Computed values

PBE0 predicts that wurtzite CuCl has a calculated bandgap energy of 2.33 eV. Experimentally, CuCl (phase not stated) has a band gap of 3.4 eV (4.2 K, direct).